Computed values

We ran r²SCAN+D3(BJ) on Sb6S4Te5 in Cm, no. 8 and found that its average spacing between adjacent layers is 10.00 Å.
When SbVS4 in C2/m, no. 12 is calculated with r²SCAN+D3(BJ), the average spacing between adjacent layers is 5.762 Å.
We ran r²SCAN+D3(BJ) on Ta2Mo3S5Se5 in Cm, no. 8 and found that its average spacing between adjacent layers is 6.234 Å.
When InSiTe3 in C2/m, no. 12 is calculated with HSE06+D3, the average spacing between adjacent layers is 7.421 Å.
We ran HSE06+D3 on WMoS2Se2 in C2/m and found that its average spacing between adjacent layers is 6.519 Å.